First-principles data

[r2SCAN] a-Ga-Zn-O (cation ratio Ga:Zn = 1:5), Zn atom (with a share of the trapped electrons; neighbours O at 1.94, 1.98 and 2.46 Å; nearest metal Ga at 2.42 Å; 1.51 Å from the defect) at an O vacancy with one H 2.8 Å away (charge -1; as H on metal; the missing O was bonded to 1 Ga and 2 Zn; the metals nearest to the vacant site are Zn at 1.5 Å, Ga at 1.6 Å, Zn at 1.9 Å, Zn at 3.2 Å and Zn at 3.5 Å) (remark: such values missed their lab check; a learned potential made the glass; metals trap two of the electrons, and in HSE06 such forms are almost never as stable as charge +1): nuclear quadrupole coupling constant C_Q of ⁶⁷Zn = 24.1 MHz, EFG asymmetry parameter η = 0.09
[PBEsol] uncharged 180° DW, SnS-type monolayer SnGeTe2, top Ge+Te, bottom Sn+Te, started between two rows, two walls per 10 cells (remark: not checked against measurements; the wall may be at a saddle, and functionals differ widely): wall line energy γ_DW (negative values indicate a preference for stripes) = 20.07 meV/Å, domain-wall width estimated from the steepest between-row gradient = 10.1 Å, peak polar displacement between the walls normalised to that of the uniformly polarised layer = 0.95
[PBEsol on r²SCAN+rVV10 geometries] a (111) superlattice of rock-salt MgO and ZnO, 3 and 1 cation planes in turn, stress-free, space group R-3m, pseudocubic axes a ≤ b ≤ c (remark: not checked against measurements): average Born effective charge of Mg along the a axis = 2.03 e, average Mg Born charge Z* parallel to b = 2.03 e, mean cc component of the Born effective charge tensor of Mg = 2.03 e, average Born effective charge of Zn along the a axis = 2.14 e, average Zn Born charge Z* parallel to b = 2.14 e, mean cc component of the Born effective charge tensor of Zn = 2.14 e
[PBE0-D3(BJ)/SMD//B3LYP-D4] silicon–carbon bond cleavage by H3PO4 under aqueous conditions for SiC or SiCO modeled as the cluster Si(OH)2F-CH2SiH3, microsolvated by 3 extra waters, 1 mol/L etchant, associative route (remark: this method missed its lab check): reactant-complex free energy at 25 °C, referenced to the free reactants = 16.8 kJ/mol, Gibbs free energy of the first transition state (Si-O bond formation) relative to the separated reactants at 25 °C = 43.9 kJ/mol, ΔG(INT) vs. separated reactants (adduct, 25 °C) = 40.6 kJ/mol, TS2 free energy relative to the reactants at infinite separation (Si-C breaking, transfer of 2 H, T = 25 °C) = 150.3 kJ/mol, ΔG(separated reactants → product complex) at 25 °C = -50.7 kJ/mol
[ωB97X-D3(BJ)] the gas-phase silylation Mo((CH3)3CN)2Cl2 + Si2H6 → Mo((CH3)3CN)2(SiH3)Cl + SiH3Cl: reacting Mo-Cl bond length in reactant 1 = 2.29 Å, MBO of the reacting Mo–Cl bond in reactant 1 = 0.93, Hirshfeld charge q_Mo in reactant 1 = 0.70 e, r_Si–Si (reacting bond, reactant 2) = 2.33 Å, bond order (Mayer) of the second reactant's Si-Si bond involved in the reaction = 0.95, net atomic charge of the reacting Si in reactant 2 by Hirshfeld partitioning = 0.2 e
[HSE06 on r²SCAN geometries] amorphous In-Ga oxide (In:Ga = 2:1), In atom (bonded to 6 O at 2.13 to 2.25 Å) (the lower in coupling of 2 such), defect-free, quenched sample 4 (remark: such values missed their lab check, which had only other elements; a learned potential made the glass): ¹¹⁵In quadrupolar coupling constant C_Q = -73 MHz
[ωB97M-V//ωB97X-D3(BJ)] gas-phase dissociation MgCl(NEtMe)⁻ → MgCl + NEtMe⁻ (remark: not checked against measurements): reaction energy for dissociation at 0 K = 2.94 eV
[PBEsol (partly with r²SCAN force constants) + T-matrix and Boltzmann transport] 4H-SiC (P63mc), Ag on Si's site, 4H polytype, hexagonal (h) Si site, charge -1, 2 unpaired electrons, no free-carrier scattering, 1e20 defects/cm³ (remark: the same calculation in r2SCAN missed its lab check on dopants that give free carriers; leaves out scattering by the defect's spin or reorientation; rough, as its electronic state depends on the k-points; the force constants are rough; sensitive to a small gap between the defect's levels): average mass-only phonon-defect scattering rate at 2 THz = 0.85 ns⁻¹, average mass-only phonon-defect scattering rate at 3 THz = 6.6 ns⁻¹, average mass-only phonon-defect scattering rate at 4 THz = 45 ns⁻¹, average mass-only phonon-defect scattering rate at 6 THz = 290 ns⁻¹, average mass-only phonon-defect scattering rate at 8 THz = 73 ns⁻¹, average mass-only phonon-defect scattering rate at 12 THz = 61 ns⁻¹